DFT results

With r²SCAN+rVV10, we obtain for a full inhibitor layer of 2,2,6,6-tetramethyl-3,5-heptanedione (enol) (bound by Hthd + OH* → C11H19O2* + H2O) on amorphous Al2O3 with 7.2 OH per nm² (1.11 nm² cell, 1.8 molecules per nm²) (remark: one patch of a glass that a learned potential made; the slab has a lower form) a ⟨d(O–Al)⟩ for bonds to the surface of 1.88 angstrom, a mean net Bader charge of the largest adsorbed fragment per molecule of -0.87 e and a shift in the slab cell's dipole moment on inhibitor coverage, relative to the uninhibited surface (positive end towards vacuum counted as positive) of 0.65 e Å.